- V2WMoS8 (space group P-6m2): DFT (PBE) average DOS within approximately ±0.4 eV of the Fermi level 0.263 states/eV per atom, spin polarization P close to the Fermi level -22.02 %, maximum local spin moment 0.987 Bohr magnetons
- Cr2WHfN4 (space group P3m1), -3% biaxial strain in the (0001) plane, other dimensions held: DFT (PBEsol) (remark: doubtful) average DOS within approximately ±0.4 eV of the Fermi level 0.459 states/eV per atom, elastic strain energy 44.42 meV per atom, mean in-plane stress σ∥ (positive = tensile) -26.78 GPa